Simulation summary

tetragonal InRh2Sn [P4/mmm] / r2SCAN / lattice parameter a: 4.365 Å / cell length c: 3.498 Å / ρ: 10.95 g/cm3 / mean nearest-neighbour distance: 2.797 Å
monoclinic Ba2Bi2O2S3 [C2/m] / r2SCAN / lattice parameter a: 13.70 Å / unit-cell edge length b: 4.080 Å / cell length c: 9.836 Å / ρ: 6.062 g/cm3 / mean nearest-neighbour distance: 2.441 Å / cell angle beta (conventional cell): 125.1 deg
orthorhombic PtV5 [Cmmm] / PBEsol / lattice parameter a: 4.287 Å / unit-cell edge length b: 12.27 Å / cell length c: 3.009 Å / ρ: 9.438 g/cm3 / mean nearest-neighbour distance: 2.509 Å
Ba4BiP3O10 [P1] / PBEsol (remark: doubtful) / lattice parameter a: 5.955 Å
Sb4S3SeTe2 [R3m] / r2SCAN+D3(BJ) / lattice parameter a: 4.044 Å / cell length c: 57.75 Å / ρ: 5.587 g/cm3 / mean nearest-neighbour distance: 2.824 Å
L12 Cu3Pd, under 3 GPa / r2SCAN / lattice parameter a: 3.651 Å / ρ: 10.13 g/cm3 / mean nearest-neighbour distance: 2.582 Å / smallest first-neighbour distance of copper: 2.582 Å / first-shell Cu bond distance (max.): 2.582 Å / relative change in volume ΔV/V_0: -1.691 %; vs experiment: Cu3Pd (α', ordered Cu3Au type, Pm-3m) at ambient pressure: a = 3.662 Å
tetragonal Al2GaN3 [I-4m2], -3% [001] uniaxial strain / r2SCAN / lattice parameter a: 3.158 Å / cell length c: 12.81 Å / ρ: 4.307 g/cm3 / mean nearest-neighbour distance: 1.896 Å / smallest first-neighbour distance of aluminum: 1.885 Å / first-shell Al bond distance (max.): 1.891 Å
monoclinic Br4CsInRb2 [P2/m], +2.4% [010] uniaxial strain / r2SCAN / lattice parameter a: 8.444 Å / unit-cell edge length b: 5.039 Å / cell length c: 8.482 Å / ρ: 3.620 g/cm3 / mean nearest-neighbour distance: 3.437 Å / smallest first-neighbour distance of rubidium: 3.396 Å
cubic Ag2B [Fm-3m] / r2SCAN / lattice parameter a: 5.596 Å / ρ: 8.587 g/cm3 / mean nearest-neighbour distance: 2.423 Å / mean B–neighbor distance (8 nearest neighbors): 2.423 Å
GaAlP2 [I-42d] / r2SCAN / lattice parameter a: 5.461 Å / cell length c: 10.93 Å / ρ: 3.233 g/cm3 / mean nearest-neighbour distance: 2.365 Å / smallest first-neighbour distance of aluminum: 2.365 Å / first-shell Al bond distance (max.): 2.365 Å
monoclinic Ba4GeS4Se4Si [Pm] / r2SCAN / lattice parameter a: 6.979 Å / unit-cell edge length b: 6.880 Å / cell length c: 9.049 Å / ρ: 4.413 g/cm3 / mean nearest-neighbour distance: 2.505 Å / cell angle beta (conventional cell): 108.7 deg
trigonal H2Mg2O3 [P-3m1], -3% [11-20] uniaxial strain / HSE06+D3 / lattice parameter a: 3.037 Å / cell length c: 7.323 Å / ρ: 2.859 g/cm3 / mean nearest-neighbour distance: 1.425 Å / smallest first-neighbour distance of oxygen: 0.956 Å / first-shell O bond distance (max.): 2.163 Å